## GaLuB2O6 (space group R-3), -3% (0001) biaxial strain
DFT-r2SCAN results
strain perpendicular to the (0001) plane: 3.189 %

## MnCs2F4 (space group I4/mmm)
DFT-PBEsol results
remark: not the ground state
volume: 19.4 A^3/atom